DFT results

| Formula | Symmetry | System | Functional | Remark | Result | experimental value |
|---|---|---|---|---|---|---|
| CaLa2AgAl3Ge2 | Amm2, No. 38 | - | PBEsol | - | density of states within about 0.2 eV of the Fermi energy 0.458 states/eV per atom; G_Hill 41.74 GPa; aggregate Young's modulus Y (VRH) 104.5 GPa; Poisson's ratio (Hill) 0.251; longitudinal wave speed cL in a polycrystal 4.791 km/s; transverse acoustic velocity vT in polycrystalline form 2.762 km/s | - |
| SnP | R3m | - | r²SCAN-L | doubtful: it includes the strain energy of another functional's geometry | formation energy 0.02 eV per atom | - |
| In3AlBi4 | R3m | on the lattice of In3AlSb4 | r2SCAN | - | mean nearest-neighbour (NN) spacing 2.775 angstrom; mean bond length between the Bi site and its 4 nearest neighbours 2.799 angstrom | - |
| rocksalt zinc monoxide | - | - | r2SCAN | - | lattice parameter a 4.268 angstrom; crystallographic density Dx 6.955 g/cc; mean nearest-neighbour (NN) spacing 2.134 angstrom; mean interatomic distance between zinc and its 6 nearest neighbouring atoms 2.134 angstrom | a = 4.28 Å (rock-salt (NaCl), metastable, retained after pressure release, energy-dispersive X-ray diffraction), density 6.91 g/cm³ (rock salt) |
| TaTiW | Imma, No. 74 | keeping the ZrTiW lattice | vdW-DF3-opt2 | - | density of states within about 0.2 eV of the Fermi energy 0.996 states/eV per atom | - |
| In3GaP3As | Amm2 | +1% biaxial strain in the (001) plane | HSE06 | - | lattice parameter a 4.176 angstrom; b 8.338 angstrom; unit cell dimension c 11.59 angstrom; crystallographic density Dx 4.789 g/cc; mean nearest-neighbour (NN) spacing 2.483 angstrom; minimum first-shell distance around Ga 2.407 angstrom | - |
| Ti6IrPd | I4/mmm, No. 139 | - | MS-B86bl | - | density of states within about 0.2 eV of the Fermi energy 1.124 states/eV per atom | - |
| PtNiGe2 | Pmc21, No. 26 | - | N12 | - | average volume per atom 14.4 Å³ per atom | - |
| Cs2PbBrI3 | Immm | +0.8% biaxial strain in the (001) plane | r2SCAN | - | orientationally averaged electronic relative permittivity εr,∞ 3.689; mean long-wavelength refractive index 1.921 | - |
| CuIn5 | P4/mmm, No. 123 | - | r2SCAN | - | density of states within about 0.2 eV of the Fermi energy 0.420 states/eV per atom | - |
| LaPt3B | P4mm | - | PBEsol | - | bulk resistivity × MFP, basal plane 32.53 10⁻¹⁶ Ω m²; ρ0 × λ (∥ c) 30.93 10⁻¹⁶ Ω m²; Poisson's ratio (Hill) 0.338; longitudinal wave speed cL in a polycrystal 4.303 km/s; transverse acoustic velocity vT in polycrystalline form 2.127 km/s; Debye temperature from elastic constants 280.1 K | - |
| MgHg4Se2Te3 | R3m, No. 160 | - | r2SCAN | - | softest optical mode frequency at q = 0 (negative if unstable) 16.19 cm⁻¹ | - |